- ordered PbCd0.5Hg0.5S1.5Se0.5 (R3m), superlattice period 1 + 1: MS1 electron effective mass 0.21 m₀
- LiBaCaCuO4 (Pmm2), 2 + 2 superlattice: r2SCAN meta-GGA electron effective mass 1.41 m₀
- ordered AgAl0.5Ga0.5O2 (P-3m1), superlattice period 3 + 3: r2SCAN+D3(BJ) electron effective mass 0.61 m₀
- SnPbTeSe (Pc), superlattice period 2 + 2: GGA-PBEsol (remark: doubtful: the gap is so narrow that the bands may be inverted) electron effective mass 0.23 m₀
- ordered ZnS0.5Se0.25Te0.25 (P-4m2): GLLB-SC electron effective mass 0.15 m₀
- AgKBr2 (Pmmn), superlattice period 2 + 2: DFT-LDA electron effective mass 0.28 m₀
- Ga2AlInPAs3 (Pmm2), 2 + 2 superlattice: GGA-PBEsol electron effective mass 0.05 m₀
- Rb2InGaAs2H2 (P3m1), 1 + 1 superlattice: r2SCAN meta-GGA electron effective mass 0.09 m₀
- ScLuCs2Te4 (R-3m), superlattice period 2 + 2: GGA-PBEsol electron effective mass 0.64 m₀
- ordered BaZn0.5Hg0.5O2 (P21/m), superlattice period 2 + 2: GGA-PBEsol electron effective mass 0.58 m₀
- Cd2ScLaCs2S6 (C2/m), superlattice period 1 + 1: r2SCAN meta-GGA (remark: doubtful) electron effective mass 1.27 m₀
- wurtzite AlN (P63mc): r2SCAN meta-GGA electron effective mass 0.31 m₀
- SnSrN2 (I-42d): HSE06 hybrid DFT electron effective mass 0.25 m₀
- delafossite AgAlO2 (R-3m): HSE06 hybrid DFT electron effective mass 0.51 m₀
- Cs2MnCdBr6 (P-6m2), 2 + 2 superlattice: r2SCAN meta-GGA (remark: not the ground state) electron effective mass 2.20 m₀
- Mo2ZnMnO8 (P-1), superlattice period 2 + 2: r2SCAN meta-GGA electron effective mass 1.50 m₀
- PNBr2 (Cmc21): HSE06+D3 electron effective mass 1.22 m₀
- rock-salt SrO (Fm-3m): rSCAN electron effective mass 0.52 m₀ [experimental value: electron mass = 0.77 m_e (polaron, Hall mobility)]
- ordered Mg0.25Cd0.25Zn0.25Hg0.25Se (Pmm2), superlattice period 1 + 1: HSE06 hybrid DFT electron effective mass 0.12 m₀
- MgP2 (I4122): SG4 electron effective mass 0.19 m₀
- MnLi2Br2Cl2 (Cmmm), superlattice period 1 + 1: WC (remark: doubtful) electron effective mass 2.00 m₀
- Ga2AlInSe2S2 (P3m1), 1 + 1 superlattice: MGGAC electron effective mass 0.72 m₀
- CdLaCsS3 (Cmcm): SOGGA electron effective mass 0.32 m₀
- In2SeSH2 (P1), superlattice period 1 + 1: DFT-LDA (remark: doubtful: it relaxed to a cell whose proportions differ from the given one's by over 8%) electron effective mass 0.24 m₀
- VGdO4 (I41/amd): PBEsol+U electron effective mass 1.09 m₀
- Mg2Cd2Hg2S4TeSe (Cm), 1 + 1 superlattice: r2SCAN meta-GGA electron effective mass 0.14 m₀
- Li3AgH4Se4 (P2): HSEsol electron effective mass 0.35 m₀
- AlGaN2 (P3m1), 1 + 1 superlattice: r2SCAN+D4 electron effective mass 0.25 m₀
- Ga2CdZnO5 (R3m), superlattice period 1 + 1: r2SCAN meta-GGA electron effective mass 0.20 m₀
- Hf2Au2InGa (R3m), 1 + 1 superlattice: GGA-PBEsol electron effective mass 0.33 m₀
- ordered Rb0.5K0.5NbO3 (Amm2), superlattice period 1 + 1: r2SCAN meta-GGA electron effective mass 0.58 m₀
- scheelite-type WBaO4: GGA-PBEsol (remark: doubtful) electron effective mass 1.49 m₀